{"compound": "K2HgSe2", "space_group": "C2/m, no. 12", "method": "DFT (PBEsol)", "compression modulus [GPa]": 11}
{"compound": "Pt4GeS5", "space_group": "R-3m, no. 166", "method": "PET-OMat-S (machine-learned potential)", "compression modulus [GPa]": 114}
{"compound": "Hf3ZrIn2C2", "space_group": "P-6m2, no. 187", "method": "PET-OMat-S (machine-learned potential)", "compression modulus [GPa]": 121}
{"compound": "Pd2GeSi", "space_group": "Pmc21, no. 26", "method": "MACE-MPA-0 (machine-learned potential)", "compression modulus [GPa]": 123}
{"compound": "La2AsTe", "space_group": "P63/mmc, no. 194", "method": "MACE-MPA-0 (machine-learned potential)", "compression modulus [GPa]": 55}
{"compound": "Si3C2Ge", "space_group": "Cm, no. 8", "method": "SevenNet-l3i5 (machine-learned potential)", "compression modulus [GPa]": 113}
{"compound": "CsRbHg4As2", "space_group": "Pmm2, no. 25", "method": "DFT (PBEsol)", "compression modulus [GPa]": 20}
{"compound": "SnZnSe2", "space_group": "P3m1, no. 156", "method": "r2SCAN+D3(BJ)", "compression modulus [GPa]": 29}